## amorphous InGaZnO4 of low density (5.53 g/cm³), O atom (bonded to 2 In and 1 Ga; 3.71 Å from the defect) at an O vacancy holding one H (charge -1; as H on metal; the missing O was bonded to 2 In and 1 Ga; nearest metals Ga at 2.0 Å, In at 2.6 Å, In at 2.9 Å, Ga at 2.9 Å and Zn at 3.3 Å)
r2SCAN meta-GGA results
remark: not checked against measurements; a learned potential made the glass; metals trap two of the electrons, and in HSE06 such forms are almost never as stable as charge +1; without the cell's charged background, about 0.2 eV higher per unit of positive charge; with the core hole its sign may differ
initial-state O 1s binding energy relative to the average for oxygen in the defect-free film: 0.07 eV
initial-state chemical shift of the O 1s XPS binding energy from the same atom's defect-free value: 0.12 eV